WC predicts that RuSn2 (I4/mcm) (under an applied pressure of 10 GPa) has a N(E) within ~0.2 eV of E_F of 0.603 states/eV per atom.

LDA (VWN) predicts that Co7Fe8Ni (P4/mmm) (under an applied pressure of 9 GPa) has a total magnetic moment per atom of 2.15 μ_B/atom.

r²SCAN predicts that an ultrathin sheet of titanium trifluoride (isotropic in-plane strain of +1%) has a CBM depth below vacuum of 4.80 eV.

PBEsol predicts that In3N4Zr (Pm-3m) has a bulk modulus of 183 GPa.

PBEsol gives Hf2NS (P4/mmm) a N(E) within ~0.2 eV of E_F of 0.513 states/eV per atom and a ⟨v_F⟩ of 8.109 10⁵ m/s.

PBE gives fcc Ir (Fm-3m) an elastic tensor component C44 of 257.6 GPa. Experiment gives it a C44 of 256 GPa (fcc, 298 K).

r²SCAN gives N5NbTi4 (R-3m) (uniaxial strain ε = -1.6% along [0001]) a N(E) within ~0.2 eV of E_F of 0.431 states/eV per atom, a strain energy of 3.076 meV per atom and a longitudinal stress in uniaxial tension (+) or compression (−) of -6.035 GPa.

PBEsol predicts that ordered ZnS0.8Se0.2 (Imm2) has an average electron effective mass of 0.15 m0.